Calculated properties

Formula	Case	Theory	Remark	Arrhenius activation energy of desorption of the gaseous product (250 °C) [eV]	Log10 of the prefactor of desorption of the gaseous product in s⁻¹ (250 °C)	Log10 of the rate constant of desorption of the gaseous product in s⁻¹ (250 °C)
amorphous SiO₂ surface bearing 4.1 OH groups per nm²	reaction O-H* + Mo(MeCp)(CO)2(NO) → O-Mo(CO)2(NO)* + MeCpH (Mo(MeCp)(CO)2(NO) = dicarbonyl(methylcyclopentadienyl)(nitrosyl)molybdenum), 1.45 nm² cell, gas at 10 Pa	transition-state theory on r2SCAN+rVV10	not checked against measurements; one patch of a glass that a learned potential made; the slab has a lower form	0.88	17.6	9.1
amorphous Si3N4 with 4.3 NH2 and 4.3 NH per nm²	reaction N-H* + SiMe3(NHSiMe3) → N-SiMe3* + SiMe3(NH2) (SiMe3(NHSiMe3) = hexamethyldisilazane), 1.16 nm² cell, gas at 10 Pa	transition-state theory on r2SCAN+rVV10	not checked against measurements; its edge-sharing tetrahedra may be unusually reactive; one patch of a glass that a learned potential made; the slab has a lower form	0.70	18.3	11.6